TiMoC (P3m1) | PET-OMAD-S (machine-learned potential) (remark: doubtful: the cell is unstable against strain in DFT) | shear modulus (VRH average): 71.65 GPa | VRH-averaged elastic modulus E: 193.2 GPa | single-crystal elastic constant C11: 394.6 GPa | single-crystal elastic constant C12: 122.8 GPa | single-crystal elastic constant C13: 123.8 GPa | single-crystal elastic constant C33: 379.0 GPa
cubic Pb4 S1 Te3 (Pm$\bar{3}$m) | rev-vdW-DF2 | average volume per atom: 34.1 Å³ per atom
cubic B4 N3 P1 (Pm$\bar{3}$m) | PBE | ΔH$_f$: 1.14 eV atom⁻¹
AlSe (C2/m) | r²SCAN+D4 | calculated energy gap: 1.56 eV